DFT results

We ran LAK on W₆NiGa (Pm3̄) (biaxially strained by +1.2% in the (110) plane) and found that its density of states within about 0.2 eV of the Fermi level is 0.530 states/eV per atom.
When CdSe (P6₃/mmc) (starting from the NiAs-type structure) is calculated with DFT-PBEsol, the density of states within about 0.2 eV of the Fermi level is 0.058 states/eV per atom.
We ran rSCAN on InAg₂Sb (P4/mmm) and found that its density of states within about 0.2 eV of the Fermi level is 0.429 states/eV per atom and its mean Fermi velocity is 9.130 10⁵ m/s.
When VMo₈ (I4/mmm) (biaxially strained by +2.4% in the (001) plane) is calculated with DFT (LDA), the density of states within about 0.2 eV of the Fermi level is 0.582 states/eV per atom, the energy relative to the unstrained cell is 27.35 meV/atom and the mean in-plane stress, positive in tension is 11.98 GPa.